First-principles data

An added S atom (bonded to 2 Si at 2.08 to 2.42 Å with an angle of 64°; 0.2 Å into the amorphous SiO2 from the interface) at a Si dangling bond (backed by three Si, a model of the Pb1 centre) with added S (charge 0; spin moment 1 μB; 0.3 Å into the Si from the interface) in a stack of SiO2 on (001) silicon was studied in HSE06 (remark: one small model of the interface), where its S IAO charge (ground state) equals -0.36 e.